Computed values

Within B2GP-PLYP-D3(BJ)//ωB97X-D3(BJ), Cl⁻ production by DEA to gas-phase ZrCl(OH)3 with Zr(OH)3 as the neutral fragment (remark: not checked against measurements) is found to have a thermochemical threshold energy at 0 K of 1.65 eV.
the gas-phase dissociative ionization e⁻ + HfCp(OMe)3 → Hf(OMe)3⁺ + Cp + 2 e⁻ was studied in r2SCAN-D4//ωB97X-D3(BJ) (remark: not checked against measurements), where its thermochemical threshold energy at 0 K equals 9.96 eV.